DFT results

rev-vdW-DF2 gives the reaction Ni(CH3CH(CH2)NC(CH3)NCH(CH3)CH3)(iPr-amd)* → Ni(iPr-amd)* + CH3CH(CH2)NC(CH3)NCH(CH3)CH3* on Al/Ni-terminated NiAl(110) (iPr-amd: N,N'-diisopropylacetamidinate) (remark: this method puts whole depositions too far uphill) an energy of reaction with all species adsorbed separately of -0.16 eV.

rev-vdW-DF2 predicts that the reaction Ru(CF3C(O)CC(CF3)O)(hfac)(CO)2* → Ru(hfac)(CO)2* + CF3C(O)CC(CF3)O* on Ru(0001) (hfac: hexafluoroacetylacetonate) (remark: this method puts whole depositions too far uphill) has an energy of reaction with all species adsorbed separately of -0.66 eV.